Computed values

Within r2SCAN, intermetallic ScZn11Ga (space group No. 12) is found to have an average QTAIM charge of Sc of 1.51 e, an average QTAIM charge of Zn of -0.11 e and an average QTAIM charge of Ga of -0.25 e.